DFT results

Crystal & System & Functional & Remark & Result \\
\hline
Au on Si's site near the interface of SiO2 on Si0.75Ge0.25(001) strained to Si & 3.6 Å into the Si0.75Ge0.25 from interface 1 & r²SCAN & one site in one model; one charge is only metastable & thermodynamic charge transition level ε(+1/0) referenced to the Si$_{0.75}$Ge$_{0.25}$ valence band maximum -0.23 eV; thermodynamic charge transition level ε(-1/-2) referenced to the Si$_{0.75}$Ge$_{0.25}$ valence band maximum 0.92 eV \\
Hf on Si's site near the interface of pseudomorphic Si0.75Ge0.25 on Si(001) & 2.1 Å into the Si0.75Ge0.25 from interface 1, at a site bonded to 4 Si & HISS & one site in one model; one charge is only metastable; includes a wider rearrangement of the stack & thermodynamic charge transition level ε(+2/0) referenced to the Si$_{0.75}$Ge$_{0.25}$ valence band maximum -0.32 eV \\
V_O defect in the vicinity of the interface between HfO$_2$/SiO$_2$ and Si$_{0.75}$Ge$_{0.25}$(001) coherently strained to Si & 1.3 Å into the amorphous SiO2 from interface 1, the upper (001) face of Si0.75Ge0.25 against SiO2, at a site bonded to 2 Si & HSE06 & one site in one model; one charge is only metastable; not converged with the cell's size; this method missed its lab check & thermodynamic charge transition level ε(+2/0) referenced to the Si$_{0.75}$Ge$_{0.25}$ valence band maximum -0.52 eV; trap level (+2/0) below E$_C$ of Si$_{0.75}$Ge$_{0.25}$ 1.44 eV; trap energy E$_T$ − E$_V$ for the +2/0 transition, with respect to the a-SiO$_2$ valence band 3.60 eV; separation between the amorphous SiO$_2$ conduction-band edge and the +2/0 trap level, E$_C$ − E$_t$ 3.87 eV; trap energy E$_T$ − E$_V$ for the +2/0 transition, with respect to the a-HfO$_2$ valence band 2.93 eV; separation between the amorphous HfO$_2$ conduction-band edge and the +2/0 trap level, E$_C$ − E$_t$ 2.62 eV \\